crystal; symmetry; system; method; remark; result
Si-doped GaN (P63mc, 6.25% of Ga sites substituted, 2.7×10²¹ cm⁻³); -; periodic array of neutral dopants, at the undoped r2SCAN lattice, no spin-orbit coupling; TASK on r²SCAN geometries; "the same calculation in HSE06 missed its lab check; the Fermi level is uncertain"; "Fermi level above the valence band edge 4.706 eV; rise of the absorption edge 2.049 eV"
gaseous BH(NMe2)⁺; -; singlet, cation of: (dimethylamido)hydridoboron; ωB97X-D3(BJ); -; "B-H distance (center to ligand) 1.173 Å; B-N distance 1.307 Å; H-B-N angle 180 degrees"
InGaZnO4; P2/m; interstitial H next to interstitial O, Ga and Zn ordered in rows, charge +1, on the O site with 1 Ga at 1.94 Å and 3 In at 2.21 to 2.23 Å, atom: Ga with 5 O at 1.86 to 2.11 Å, 2.4 Å from the defect; r²SCAN ΔSCF; such values missed their lab check, which had only other elements; "core-level Ga 2p binding-energy shift (relative to the perfect crystal) 0.61 eV; initial-state part of the Ga 2p shift (relative to the perfect crystal) 0.60 eV; final-state (screening) part of the Ga 2p shift (relative to the perfect crystal) 0.01 eV"
Ga-doped polar orthorhombic Hf0.5Zr0.5O2 (Pca2₁) with Ga on 6.25% of cation sites and charge-compensating vacancies on 1.56% of O sites; -; (001) film at -3% biaxial strain, one quasi-random Hf15Zr15Ga2O63 cell, uniform polarization reversal with oxygen crossing the cation planes, through Pbcm; HSE06 on r²SCAN+rVV10 geometries; not checked against measurements; switching barrier 121.8 meV per formula unit
reaction CF2Cl2(g) + e⁻ → CFCl2⁺(g) + F(g) + 2e⁻; -; -; ωB97M-V//ωB97X-D3(BJ); -; thermochemical threshold energy at 0 K 13.04 eV
gas-phase dissociation Zr(OiPr)4⁻ → Zr(OiPr)3⁻ + OiPr; -; -; ωB97M-V//ωB97X-D3(BJ); "not checked against measurements; the ion is at best metastable"; dissociation energy at 0 K 4.24 eV
the gas-phase dissociative electron attachment e⁻ + CHBrI2 → CHBrI⁻ + I; -; -; B2GP-PLYP-D3(BJ)//ωB97X-D3(BJ); not checked against measurements; thermochemical threshold energy at 0 K 0.20 eV
Ca2Pd2Ga; C2/c; r2SCAN structure, axes b < c < a; LAK; -; product ρλ of resistivity and mean free path (constant mean free path, from the conductivity's mean over directions) 34.4 ×10⁻¹⁶ Ω m²
regular Al-O bond near the a-Al2O3/a-In3GaZn2O8 interface; -; 2.8 Å into the amorphous Al2O3 from interface 2, total charge 0, reaction: Al-O + H2 → Al-H + H-O; HISS; "one path at one site in one model; the products have a lower arrangement; not checked against measurements"; "reverse barrier 0.14 eV; reaction energy (final less initial state) 0.44 eV"
gas-phase ion-pair formation e⁻ + PH2Et → PH2⁻ + C2H5⁺ + e⁻; -; -; CCSD(T)//ωB97X-D3(BJ); not checked against measurements; thermochemical threshold energy at 0 K 9.79 eV
gaseous Ru(cod)(CO)⁻; -; anion of: carbonyl(1,5-cyclooctadiene)ruthenium; ωB97M-V//ωB97X-D3(BJ); -; ground-state spin multiplicity 2
reactant complex of the gas-phase ligand exchange WH2Cp2 + Al(CH3)3 → WH2(CH3)Cp + Al(CH3)2Cp; -; singlet; ωB97M-V//ωB97X-D3(BJ); not checked against measurements; enthalpy at 298 K relative to the separated reactants -71.4 kJ/mol
single Ni atom on free-standing 1L 1H-MoS2 with one S vacancy in the upper face at ε = +4% (biaxial tension); -; at the transition state for passing through; r²SCAN+rVV10; -; "height above the sheet's mid-plane -0.09 Å; Bader charge of Ni 0.19 e; Hirshfeld moment of Ni 0.16 μB; net spin moment 2 μB; shortest Ni-S distance 2.22 Å; shortest Ni-Mo distance 2.30 Å"
amorphous HfO2 on an amorphous InGaZnO4 substrate; -; "O atom (bonded to 1 In at 2.14 Å and 3 Hf at 2.21 to 2.40 Å; 1.5 Å into the amorphous HfO2 from the interface) in a stack"; HSE06 hybrid DFT; one small model of the interface; intrinsic-atomic-orbital (IAO) charge of O (ground state) -0.83 e
HF* ⟶ F* + H* dissociation on the Si-terminated (111) facet of TiSi2 (C54 phase); -; -; harmonic transition-state theory on RPBE//rev-vdW-DF2; -; "log10 of the forward rate constant in s⁻¹ (200 °C) 7.4; log10 of the forward rate constant in s⁻¹ (300 °C) 8.1; log10 of the forward rate constant in s⁻¹ (400 °C) 8.5; log10 of the backward rate constant in s⁻¹ (300 °C, per site at unit coverages) -0.2; log10 of the reaction probability per collision from the gas (300 °C) -5.4"
3C-silicon carbide; F-43m; Cr-on-Si substitution, in its lowest form at each charge; r2SCAN meta-GGA; not checked against measurements; "lowest principal value of the elastic dipole (positive if it expands the crystal) (charge +1, Fermi level at the valence band top) 1.5 eV; middle principal value of the elastic dipole (positive if it expands the crystal) (charge +1, Fermi level at the valence band top) 1.5 eV; highest principal value of the elastic dipole (positive if it expands the crystal) (charge +1, Fermi level at the valence band top) 2.6 eV"